Simulation summary

Crystal  Space group  Case  Method  Remark  Surface energy per unit area [J/m2]
LaMoO3  Pnma  (010) facet  r2SCAN+U  may be polar  1.75
BaZr2O5  C2/m  (001) facet  DFT (r2SCAN)  -  0.83
ZnAl2GeN4  Pmn21  (010) surface  DFT (r2SCAN)  -  1.98
half-Heusler NbCoSn  -  (111) facet, spin-restricted  DFT (r2SCAN)  may be polar  2.17
YCu2Si2  P4/nmm  (100) facet  DFT (r2SCAN)  -  1.47
Sr5Al6  C2/m  (60-1) facet  DFT (r2SCAN)  -  0.51
chalcopyrite MgSnAs2  -  (102) facet  DFT (r2SCAN)  -  0.68
Cs2LiGa3F12  R-3m  (0001) facet  DFT (r2SCAN)  -  0.36
luzonite (Cu3AsS4)  -  (102) facet  DFT (r2SCAN)  -  0.35
MnFe2Ge2  Pmma  (102) facet  DFT (r2SCAN)  -  1.45
Ag2GeSeS2  Cmc21  (100) facet  DFT (r2SCAN)  -  0.19
MgHf4N5  I4/m  (001) facet  DFT (r2SCAN)  -  1.68
Ta5Ga2C3  R-3m  (01-12) surface  DFT (r2SCAN)  -  2.09
Tb2Mg  I4/mmm  (107) surface  DFT (r2SCAN)  -  1.02
Ga3Te  R-3m  (11-26) facet  r2SCAN+rVV10  -  0.43
Co2TiSi  Fm-3m  (331) facet  DFT (r2SCAN)  -  2.66
TiVO3  R3c  (10-14) facet  r2SCAN+U  -  1.65
ordered Cd0.25Zn0.75S  I-42m  (110) facet  r2SCAN+rVV10  -  0.66
NiAl2  I4/mmm  (114) facet, spin-restricted  DFT (r2SCAN)  -  1.73
Tb3GaO6  Cmc21  (131) facet  DFT (r2SCAN)  -  1.42
Hf3Co8Cu  R3m  (01-15) facet  DFT (r2SCAN)  -  2.53
beta-NbON  -  (111) facet  r2SCAN+rVV10  -  1.66
Ti5NbC3  C2/m  (11-3) facet  r2SCAN+rVV10  -  2.29
LaCu2Ga5  Immm  (103) surface  DFT (r2SCAN)  -  0.74